formula & system & theory & remark & work function [eV] \\
\hline
PtTaVS6 & sheet & HSE & doubtful: this k-mesh is coarse for a metal & 5.73 \\
HfSiTe & 2D sheet, +2% equibiaxial in-plane strain & optB88-vdW & - & 5.09 \\
WVSe₃Te & 2D sheet, lattice fixed to that of WMoSe₃Te & GGA-PBE & doubtful & 5.35 \\
ZrHfSe3Te & sheet & GGA-PBEsol & - & 5.04 \\
TiSeTe & sheet, +2% uniaxial strain along a shortest lattice vector & rSCAN & doubtful & 5.18 \\
ordered Zr₀.₅Ti₀.₅Se₂ & 2D sheet & LDA & doubtful: the k-mesh, or the interpolation on it, may be too coarse & 5.46 \\
Sn₂ZrTe₄Se₂ & 2D sheet & LDA & doubtful & 5.57 \\
WSSe & 2D sheet & r²SCAN & doubtful & 4.92 \\
Fe₂BiCl & 2D sheet & HSE & doubtful: this k-mesh is coarse for a metal & 4.35 \\
WSeTe & 2D sheet & GGA-PBE & - & 4.55 \\
HfSnSe2Te2 & sheet, +4% uniaxial strain in its plane, at right angles to a shortest lattice vector & GGA-PBE & doubtful & 5.56 \\
ZrSnS₂Se₂ & 2D sheet & GGA-PBE & - & 5.97 \\
MoReTe₄ & 2D sheet & GGA-PBEsol & - & 4.43 \\
ordered W₀.₅Mo₀.₅O₃ & 2D sheet & GGA-PBE & doubtful & 7.88 \\
ordered W₀.₅Mo₀.₅Te₂ & 2D sheet & GGA-PBE & - & 4.41 \\
CuSnO2 & sheet & GGA-PBE & - & 4.94 \\